Simulation summary

At the r2SCAN molecular dynamics level, the recoil ejection of N from the surface of initially bare cubic TaN(100), then modified (added O: 5.2 per nm²) (kick along the outward normal to the N atom, which has 3 N-Ta bonds to the surface and lies 0.81 Å below the highest atom, 0.77 nm² cell at 0 K, one trajectory after a recoil of 10.39 eV) shows a force pulling the N back (at 57.82 fs) of 0.34 eV/Å and a force pulling the N back (at 73.14 fs) of 0.13 eV/Å.